DFT results

LDA gives a nitrogen substitutional on oxygen (site 3 of 3) in Y₂ZrO₅ (space group C2/c, #15) (on 1 of 20 sublattice sites) (remark: doubtful: it includes the strain energy of another functional's geometry) a substitution energy of 5.70 eV.
PBEsol gives a vanadium substitutional on tungsten in Ba₂WO₅ (space group Pnma, #62) (on 1 of 4 sublattice sites) a substitution energy of 1.86 eV.